Computed values

| Crystal | Case | Method | Remark | Direct multiphonon capture cross-section at 300 K (electron capture at charge +1) [cm²] | Direct multiphonon capture cross-section at 150 K (electron capture at charge +1) [cm²] | Direct multiphonon capture cross-section at 450 K (electron capture at charge +1) [cm²] | Direct multiphonon capture coefficient at 300 K (electron capture at charge +1) [cm³/s] | Activation energy of the capture cross-section near 300 K (electron capture at charge +1) [eV] |
|---|---|---|---|---|---|---|---|---|
| β-silicon nitride | interstitial Si, net spin 1 μB at charge +1 and 0 μB at charge 0 | HSE06 + one-dimensional multiphonon theory | the spin is unsure; other routes probably dominate; depends on where the coupling is taken; such values missed their lab check badly, and real capture can be far faster | 3e-19 | 4.5e-19 | 3.3e-19 | 4.1e-12 | -0.01 |